{"formula": "InZrSc2", "sg": "No. 123", "xc": "PET-OMAD-S (machine-learned potential)", "remark": "doubtful: it relaxed to a cell whose proportions differ from the given one's by over 8%", "single-crystal elastic constant C44 [GPa]": 55.15, "Poisson's ratio (Hill)": 0.303, "polycrystalline P-wave velocity [km/s]": 4.367, "transverse elastic wave velocity in the polycrystal [km/s]": 2.321, "elastic Debye temperature θD [K]": 274.6}
{"formula": "MgCd2SeTe2", "sg": "P3m1", "xc": "PET-OMAD-S (machine-learned potential)", "single-crystal elastic constant C44 [GPa]": 11.29, "Poisson's ratio (Hill)": 0.354, "polycrystalline P-wave velocity [km/s]": 3.366, "transverse elastic wave velocity in the polycrystal [km/s]": 1.600, "elastic Debye temperature θD [K]": 169.5}
{"formula": "BiMgRb", "sg": "No. 129", "xc": "PET-OMat-S (machine-learned potential)", "single-crystal elastic constant C44 [GPa]": 9.84, "Poisson's ratio (Hill)": 0.228, "polycrystalline P-wave velocity [km/s]": 2.632, "transverse elastic wave velocity in the polycrystal [km/s]": 1.562, "elastic Debye temperature θD [K]": 154.3}
{"formula": "Fe8B3C", "sg": "No. 89", "xc": "SevenNet-l3i5 (machine-learned potential)", "single-crystal elastic constant C44 [GPa]": 92.46, "Poisson's ratio (Hill)": 0.320, "polycrystalline P-wave velocity [km/s]": 7.099, "transverse elastic wave velocity in the polycrystal [km/s]": 3.650, "elastic Debye temperature θD [K]": 586.7}
{"formula": "Sn4Ge3PbSi2", "sg": "R3m", "xc": "PET-OMAD-S (machine-learned potential)", "single-crystal elastic constant C44 [GPa]": 19.95, "highest zone-center phonon frequency of the computed cell [1/cm]": 321.6, "ΔE_mix vs. R3m Sn4Ge3Si3 and R3m Sn4Ge3Pb3 [meV atom⁻¹]": 36.02, "Poisson's ratio (Hill)": 0.306, "polycrystalline P-wave velocity [km/s]": 3.779, "transverse elastic wave velocity in the polycrystal [km/s]": 1.999}
{"formula": "Sn2AlIn", "sg": "No. 123", "xc": "PET-OMAD-S (machine-learned potential)", "remark": "doubtful: it relaxed to a cell whose proportions differ from the given one's by over 8%", "single-crystal elastic constant C44 [GPa]": 15.22, "Poisson's ratio (Hill)": 0.435, "polycrystalline P-wave velocity [km/s]": 3.033, "transverse elastic wave velocity in the polycrystal [km/s]": 1.027, "elastic Debye temperature θD [K]": 120.8}
{"formula": "Zn5CdS4Te2", "sg": "No. 156", "xc": "GGA-PBEsol", "single-crystal elastic constant C44 [GPa]": 18.69, "Poisson's ratio (Hill)": 0.326, "polycrystalline P-wave velocity [km/s]": 4.335, "transverse elastic wave velocity in the polycrystal [km/s]": 2.204, "elastic Debye temperature θD [K]": 259.5}
{"formula": "In6N4PAs", "sg": "No. 156", "xc": "PET-OMAD-S (machine-learned potential)", "single-crystal elastic constant C44 [GPa]": 30.10, "Poisson's ratio (Hill)": 0.346, "hardness (Vickers, empirical estimate) [GPa]": 4.809, "polycrystalline P-wave velocity [km/s]": 4.641, "transverse elastic wave velocity in the polycrystal [km/s]": 2.254, "elastic Debye temperature θD [K]": 283.6}
{"formula": "ZnCdMg2S4", "sg": "No. 156", "xc": "PET-OMat-S (machine-learned potential)", "single-crystal elastic constant C44 [GPa]": 18.28, "Poisson's ratio (Hill)": 0.338, "polycrystalline P-wave velocity [km/s]": 5.146, "transverse elastic wave velocity in the polycrystal [km/s]": 2.546, "elastic Debye temperature θD [K]": 298.6}
{"formula": "Pt6InGe", "sg": "I-42m", "xc": "MACE-MPA-0 (machine-learned potential)", "single-crystal elastic constant C44 [GPa]": 7.42, "Poisson's ratio (Hill)": 0.447}
{"formula": "BeRb4P2", "sg": "No. 166", "xc": "PET-MAD-S 1.6 (machine-learned potential)", "single-crystal elastic constant C44 [GPa]": 4.56, "Poisson's ratio (Hill)": 0.323, "polycrystalline P-wave velocity [km/s]": 3.125, "transverse elastic wave velocity in the polycrystal [km/s]": 1.597, "elastic Debye temperature θD [K]": 161.6}
{"formula": "Zn3Hg3Cd2S8", "sg": "No. 156", "xc": "Stillinger-Weber (force field)", "single-crystal elastic constant C44 [GPa]": 27.03, "Poisson's ratio (Hill)": 0.323, "polycrystalline P-wave velocity [km/s]": 4.599, "transverse elastic wave velocity in the polycrystal [km/s]": 2.353, "elastic Debye temperature θD [K]": 276.4}
{"formula": "V3TiRh2", "sg": "P4mm", "xc": "PET-OMat-S (machine-learned potential)", "single-crystal elastic constant C44 [GPa]": 71.37, "Poisson's ratio (Hill)": 0.364, "polycrystalline P-wave velocity [km/s]": 5.719, "transverse elastic wave velocity in the polycrystal [km/s]": 2.647, "elastic Debye temperature θD [K]": 367.8}
{"formula": "La4Ba3O9", "sg": "No. 146", "xc": "MACE-MPA-0 (machine-learned potential)", "single-crystal elastic constant C44 [GPa]": 21.26, "highest zone-center phonon frequency of the computed cell [1/cm]": 565.6, "Poisson's ratio (Hill)": 0.342, "polycrystalline P-wave velocity [km/s]": 4.662, "transverse elastic wave velocity in the polycrystal [km/s]": 2.284, "elastic Debye temperature θD [K]": 280.8}
{"formula": "Cd8S6SeTe", "sg": "R3m", "xc": "GGA-PBEsol", "single-crystal elastic constant C44 [GPa]": 13.78, "Poisson's ratio (Hill)": 0.369, "polycrystalline P-wave velocity [km/s]": 3.892, "transverse elastic wave velocity in the polycrystal [km/s]": 1.772, "elastic Debye temperature θD [K]": 200.3}
{"formula": "ScYCS", "sg": "No. 187", "xc": "HISS", "single-crystal elastic constant C44 [GPa]": 82.97, "Poisson's ratio (Hill)": 0.219, "polycrystalline P-wave velocity [km/s]": 7.520, "transverse elastic wave velocity in the polycrystal [km/s]": 4.510, "elastic Debye temperature θD [K]": 576.7}